Calculated properties

According to r2SCAN meta-GGA, CuSrBaGe (space group R3m, no. 160) has a D(E) averaged from about 0.2 eV below to about 0.2 eV above E_F of 0.671 states/eV per atom, a mean Fermi velocity ⟨v_F⟩ of 3.128 10⁵ m/s, a Drude ħω_p (rms average over x, y and z) of 2.483 eV, an ab-plane unscreened plasma frequency of 2.918 eV, a bare c-axis plasma frequency ω_p,c of 1.208 eV and a (ρλ)_avg over directions of 29.68 10⁻¹⁶ Ω m².

According to DFT (PBEsol), V₃WN₄ (space group P3m1, no. 156) has a D(E) averaged from about 0.2 eV below to about 0.2 eV above E_F of 0.614 states/eV per atom, a modulus of rigidity (Hill average) of 61.49 GPa, a Young's modulus (Voigt–Reuss–Hill average) of 171.4 GPa, a single-crystal elastic constant C11 of 339.4 GPa, a single-crystal elastic constant C12 of 183.9 GPa and a single-crystal elastic constant C13 of 228.8 GPa.

At the HSE06 hybrid DFT level, CuNiRuTa (space group Pmmm, no. 47) shows a D(E) averaged from about 0.2 eV below to about 0.2 eV above E_F of 0.136 states/eV per atom.

At the HSE06 hybrid DFT level, SnSi₃ (space group Cmcm, no. 63) (ε_biax = -2.25% in the (100) plane, all other strains zero) shows a D(E) averaged from about 0.2 eV below to about 0.2 eV above E_F of 0.145 states/eV per atom.

At the HSE06 hybrid DFT level, AlIn₃N₃P (space group P3m1, no. 156) shows a D(E) averaged from about 0.2 eV below to about 0.2 eV above E_F of 0.066 states/eV per atom.

According to r2SCAN meta-GGA, Zr₂SbS (space group R3m, no. 160) has a D(E) averaged from about 0.2 eV below to about 0.2 eV above E_F of 0.566 states/eV per atom, a mean Fermi velocity ⟨v_F⟩ of 5.043 10⁵ m/s, a Drude ħω_p (rms average over x, y and z) of 4.566 eV, an ab-plane unscreened plasma frequency of 4.548 eV, a bare c-axis plasma frequency ω_p,c of 4.601 eV and a (ρλ)_avg over directions of 13.25 10⁻¹⁶ Ω m².

According to HSE12s, Al₂Ru₃Mo (space group P4/mmm, no. 123) has a D(E) averaged from about 0.2 eV below to about 0.2 eV above E_F of 0.372 states/eV per atom.

According to OFR2, MoCu2Al (space group P2/m) has a D(E) averaged from about 0.2 eV below to about 0.2 eV above E_F of 0.497 states/eV per atom and a mean Fermi velocity ⟨v_F⟩ of 3.643 10⁵ m/s.